Simulation summary

orthorhombic HfTaPt4 (Cmmm) by LAK (remark: doubtful: it includes the strain energy of another functional's geometry) -> enthalpy of mixing ΔH_mix from the I4/mmm end members HfPt2 and TaPt2 -18.45 meV atom⁻¹
orthorhombic HfTa3Pt8 (Immm) by r2SCAN meta-GGA (remark: doubtful: the cell and its end members may not have kept one structure) -> enthalpy of mixing ΔH_mix from the I4/mmm end members HfPt2 and TaPt2 -13.83 meV atom⁻¹